Ga2Ni9Nb in P4/mmm, +2% biaxial strain in the (001) plane; PW91 (remark: doubtful: the average over energy may be far from the value at the Fermi level itself, and can even change the other way); density of states within about 0.4 eV of the Fermi energy: 0.557 states/eV per atom
WTi2VS8 in Cmm2, +2.4% biaxial strain in the (001) plane; GFN1-xTB (tight binding) (remark: doubtful: it relaxed to a cell whose proportions differ from the given one's by over 8%); density of states within about 0.4 eV of the Fermi energy: 1.369 states/eV per atom; total energy per atom referenced to zero strain: 9.209 meV per atom; average in-plane stress (σxx + σyy)/2 (tensile > 0): 3.248 GPa
Hf3CN2 in P6322, +2.4% biaxial strain in the (0001) plane; r2SCAN; density of states within about 0.4 eV of the Fermi energy: 0.265 states/eV per atom; average in-plane stress (σxx + σyy)/2 (tensile > 0): 14.79 GPa
WPtSi in Pnma; LAK; density of states within about 0.4 eV of the Fermi energy: 0.491 states/eV per atom
Si3C2Ge in Cm; AM05; density of states within about 0.4 eV of the Fermi energy: 0.137 states/eV per atom
Ni4CoSi10 in I4/mmm, -2% uniaxial strain along [100]; PBEsol; density of states within about 0.4 eV of the Fermi energy: 0.235 states/eV per atom; total energy per atom referenced to zero strain: 2.521 meV per atom; σ (uniaxial, tension positive): -3.006 GPa
Hf8C3N3 in C2/m, +1% biaxial strain in the (001) plane; PBEsol; density of states within about 0.4 eV of the Fermi energy: 0.432 states/eV per atom; total energy per atom referenced to zero strain: 3.318 meV per atom; average in-plane stress (σxx + σyy)/2 (tensile > 0): 4.153 GPa
CdPt2Se3 in P-3m1; LDA; density of states within about 0.4 eV of the Fermi energy: 0.158 states/eV per atom
Sc2Ge3Te6 in R3m, +2% biaxial strain in the (0001) plane; rVV10; density of states within about 0.4 eV of the Fermi energy: 0.277 states/eV per atom
In3NAsSb in P3m1, at 0.5 GPa; r2SCAN; density of states within about 0.4 eV of the Fermi energy: 0.123 states/eV per atom
CrPtO2 in C2/m, -3% uniaxial strain along [001]; PBE; density of states within about 0.4 eV of the Fermi energy: 0.170 states/eV per atom; largest atomic spin magnetic moment: 2.693 Bohr magnetons; total energy per atom referenced to zero strain: 11.84 meV per atom; σ (uniaxial, tension positive): -10.81 GPa
Al2Ga3BiN6 in P3m1; PBE+D3(BJ) (remark: doubtful); density of states within about 0.4 eV of the Fermi energy: 0.211 states/eV per atom